compound & symmetry & case & method & remark & result \\
\hline
wurtzite-derived N$_3$PZn$_2$ & - & - & an optimally tuned hybrid (PBE-based) & - & tuned short-range exact-exchange mixing parameter 25.0 %; quadratic spread of the Wannier function used to tune the functional 1.35 Å² \\
(110)-oriented chalcopyrite As$_2$CdGe surface & - & - & RPBE & relaxed again to a volume 9% larger than its try's & RPBE adsorption energy of O 0.81 eV; RPBE E$_{ad}$(CO) -0.03 eV; RPBE adsorption energy of O relative to that of CO 0.84 eV \\
HfZr4C5 & I4/mmm & (112) surface & PBEsol & - & specific surface energy 2.26 J m⁻² \\
monoclinic Fe$_7$O$_{32}$P$_8$Re & Pm & - & r²SCAN+U & the magnetic order is undecided & magnetic moment 0.02 μB per atom \\